Formula & Space group & System & Method & Remark & Result \\
\hline
Li2Nb2O3Se3 & R3 & in the Li2Nb2O3S3 lattice & DFT (PBEsol) & doubtful & density of states within about 0.2 eV of the Fermi level 0.167 states/eV per atom \\
Sr2TiNbO6 & P4/mmm & under biaxial strain of +0.8% in the (100) plane & r2SCAN meta-GGA & - & density of states within about 0.2 eV of the Fermi level 0.208 states/eV per atom \\
TiCu & R-3m & - & DFT (PBEsol) & - & density of states within about 0.2 eV of the Fermi level 1.100 states/eV per atom; elastic constant C11 159.1 GPa; elastic constant C12 112.6 GPa; elastic constant C13 87.74 GPa; elastic constant C33 259.3 GPa; elastic constant C44 38.85 GPa \\
TaS2 & - & ultrathin sheet & DFT (PBE) & doubtful & density of states within about 0.2 eV of the Fermi level 0.486 states/eV per atom \\
HfWCSi & R3m & +2% uniaxial strain parallel to [1-100] & r2SCAN meta-GGA & - & density of states within about 0.2 eV of the Fermi level 0.290 states/eV per atom; mean Fermi velocity 3.980 10⁵ m/s \\
Hf4Tl3 & P6/mmm & - & DFT (PBE) & - & density of states within about 0.2 eV of the Fermi level 0.284 states/eV per atom \\
FeCoPtNi & Pmmm & +1.6% equibiaxial strain in (001), other strain components zero & DFT (PBE) & - & density of states within about 0.2 eV of the Fermi level 0.738 states/eV per atom; mean Fermi velocity 3.281 10⁵ m/s; spin polarisation near the Fermi level -54.79 %; largest spin moment on one atom 2.943 μB; energy relative to the unstrained cell 8.796 meV/atom; mean in-plane stress, positive in tension 6.823 GPa \\
ZrNbN2 & P4/mmm & - & LDA (VWN) & - & density of states within about 0.2 eV of the Fermi level 0.422 states/eV per atom; mean Fermi velocity 8.842 10⁵ m/s \\
CdO & Fm-3m & - & DFT-LDA & - & density of states within about 0.2 eV of the Fermi level 0.220 states/eV per atom; mean Fermi velocity 2.346 10⁵ m/s \\
Ni2CuSn & F-43m & P = 1.5 GPa & DFT (PBEsol) & - & density of states within about 0.2 eV of the Fermi level 0.540 states/eV per atom; mean Fermi velocity 6.301 10⁵ m/s \\
CuAl & R-3m & - & DFT-LDA & - & density of states within about 0.2 eV of the Fermi level 0.339 states/eV per atom; mean Fermi velocity 8.989 10⁵ m/s \\
TaZrC2 & R-3m & in the TaNbC2 lattice & r2SCAN meta-GGA & - & density of states within about 0.2 eV of the Fermi level 0.252 states/eV per atom; mean Fermi velocity 8.009 10⁵ m/s \\